DFT results

r²SCAN gives LaPd2Sn2 (C2/m) a DOS near EF (about ±0.2 eV) of 0.512 states/eV per atom, an intraband plasma frequency ωp (isotropic average) of 5.164 eV and a directionally averaged resistivity–mean free path product of 12.99 10⁻¹⁶ Ω m². rev-vdW-DF2 gives Cd₄SnS₅ (I4/mmm, No. 139) a DOS near EF (about ±0.2 eV) of 0.113 states/eV per atom. r²SCAN gives EuC₂ (I4/mmm, No. 139) ((001) plane strained biaxially by +2%) (remark: doubtful: the average over energy may be far from the value at the Fermi level itself, and can even change the other way) a DOS near EF (about ±0.2 eV) of 1.642 states/eV per atom, an average Fermi velocity of 0.713 10⁵ m/s and a DOS spin polarization near EF of 94.03 %. PBEsol predicts that Ag₂SiSn (P4/mmm, No. 123) has a DOS near EF (about ±0.2 eV) of 0.353 states/eV per atom, an intraband plasma frequency ωp (isotropic average) of 8.393 eV, a bare in-plane plasma frequency ωp,ab of 8.716 eV, a c-axis unscreened plasma energy of 7.706 eV, a directionally averaged resistivity–mean free path product of 8.868 10⁻¹⁶ Ω m² and a basal-plane ρλ of 8.184 10⁻¹⁶ Ω m². r²SCAN predicts that TaCu₂Al (P4mm, No. 99) has a DOS near EF (about ±0.2 eV) of 0.369 states/eV per atom, an average Fermi velocity of 6.055 10⁵ m/s, an intraband plasma frequency ωp (isotropic average) of 5.367 eV, a bare in-plane plasma frequency ωp,ab of 5.495 eV, a c-axis unscreened plasma energy of 5.102 eV and a directionally averaged resistivity–mean free path product of 11.26 10⁻¹⁶ Ω m². SCAN+rVV10 gives Zr₆PtIn (Pm3̄, No. 200) a DOS near EF (about ±0.2 eV) of 1.058 states/eV per atom. HSE06 gives Hf₂NbBi (P4/mmm, No. 123) a DOS near EF (about ±0.2 eV) of 0.495 states/eV per atom, an average Fermi velocity of 5.309 10⁵ m/s, a Hill-averaged shear modulus GH of 66.79 GPa, an aggregate Young's modulus Y (VRH) of 170.3 GPa, a second-order elastic constant C11 of 205.8 GPa and a second-order elastic constant C12 of 97.94 GPa. PBEsol predicts that AgTi₄ (I4/mmm, No. 139) (+1.5% shear, axes [100] and [001]) has a DOS near EF (about ±0.2 eV) of 1.263 states/eV per atom, an E_strain of 0.793 meV atom⁻¹ and a shear stress of 1.037 GPa.